With r2SCAN, we obtain for tetragonal Au₈V (110) [I4/mmm] (d_slab = 12.3 Å) (remark: not the ground state) a total magnetic moment per atom of 0.33 μB/atom.
With r2SCAN, we obtain for an As_Nb center (8-fold site) in Mn5Si3-type Nb₅Si₃ (1 in every 20 substituted) a substitution energy E_sub of 2.70 eV.
Calculations on SnGe5SeTe5 [P1] with r2SCAN yield a calculated widest gap in the density of states around E_F of 0.522 eV and a calculated HOMO-LUMO energy gap ΔE_HL of 0.522 eV.
Calculations on monoclinic Zn₂CdRb₂O₄ (110) [C2/m] (d_slab = 13.1 Å) with PBEsol yield a valence band maximum below the vacuum level of 4.11 eV.
With HSEsol, we obtain for a neutral Hᵢ center in triclinic Sn₃CuSr₃ [P1̄] (28-atom supercell) a mean density of states in a window of roughly ±0.4 eV centred on E_F of 0.300 states/eV per atom.
Calculations on hexagonal Ta [P6₃/mmc] with BEEF-vdW yield a mean density of states in a window of roughly ±0.4 eV centred on E_F of 0.764 states/eV per atom.
With SevenNet-0 (machine-learned potential), we obtain for a neutral V_F center in matlockite-type BaFCl [P4/nmm] (pure-element reservoirs, 24-atom supercell) an energy of formation of 4.85 eV.
With N12, we obtain for orthorhombic Ga₄WMoSb₂O₁₆ [Immm] (remark: doubtful: the cells may be in different spin or electronic states, so their differences needn't come from the stated change) a calculated E_g of 0.00 eV.
With r²SCAN+rVV10, we obtain for the (001) surface of A15 Fe [Pm-3n] (5.0 Å film) an electron work function of 3.93 eV. In experiments on Fe (bcc, Im-3m), the work function is 4.68 eV (single crystal, (001) face).
Calculations on the (010) surface of Sc4NS [C2/m] (6.7 Å film) with LDA (remark: doubtful: it includes the strain energy of another functional's geometry) yield a surface energy γ of 1.69 J/m².
With HISS, we obtain for orthorhombic GaNi₂AgF₈ [Cmmm] a total magnetic moment per atom of 0.33 μB/atom.
Calculations on orthorhombic Mo₂STe₃ [Pmm2] with PBEsol+DMFT yield a largest long-lived d-shell local moment in the paramagnetic state of 0.050 μ_B and a largest equal-time local magnetic moment of any d shell of 1.772 μ_B.
With r²SCAN+SOC, we obtain for a neutral Cu_Au center (next to 4 Au and 8 Cu) in orthorhombic Cu₅Au₃ [Cmmm] (Cu-rich environment, 32 atoms per supercell) (remark: doubtful: it includes the strain energy of another functional's geometry) an energy of formation of -0.01 eV.
Calculations on CaLa2CBi [P4/mmm] with HSE06 yield a mean density of states in a window of roughly ±0.4 eV centred on E_F of 0.390 states/eV per atom, a G_VRH of 43.52 GPa, an isotropic Young's modulus in the Voigt–Reuss–Hill (VRH) scheme of 105.4 GPa, a C11 of 136.1 GPa, a C12 of 22.29 GPa and a C13 of 30.02 GPa.
Calculations on a Sn_Ti center in tetragonal RhTi₂ [I4/mmm] (1 in every 18 substituted) with PBEsol yield a substitution energy E_sub of 0.15 eV.
Calculations on a Mg_As center (next to 3 Pd and 6 Y) in trigonal PdYAs [P31m] (1 in every 9 substituted) with MS-B86bl (remark: doubtful: it includes the strain energy of another functional's geometry) yield a substitution energy E_sub of 3.88 eV.